First-principles data

Q: What does HSE06 give for the (112̄0) face of CdZn₂SSe₂ [P3m1, trigonal] (film thickness 10.1 Å)?
A: The ionization energy is 6.4 eV.

Task: estimate the PBEsol result for the (010) surface of Cd2HgSTe2 [Imm2] (4.5 Å film).
Answer: ionization energy 5.3 eV

Task: estimate the HSE06@PBE result for the (112̄0) face of SiGe [R3m, rhombohedral] (film thickness: 9.9 Å, termination: H).
Answer: ionization energy 4.9 eV

Task: estimate the HSE06@PBE result for the (112̄0) face of CuPt-ordered InAlP₂ (film thickness 8.1 Å).
Answer: ionization energy 5.9 eV

Q: What does PBE give for a two-dimensional structure of GeBi₂Te₄ [R3m, rhombohedral] (1-layer-thick film) (remark: doubtful)?
A: The ionization energy is 4.6 eV.

Task: estimate the PW91 result for a two-dimensional structure of PbSe [Cmcm, orthorhombic] (3-layer slab).
Answer: ionization energy 4.5 eV

Task: estimate the vdW-DF result for the (101̄0) face of Sc₂AlN₃ [P3̄m1, trigonal] (film thickness 10.7 Å).
Answer: ionization energy 3.8 eV

Q: What does r2SCAN give for the (110) surface of antifluorite Mg2Sn [Fm-3m] (14.3 Å film)?
A: The ionization energy is 3.9 eV.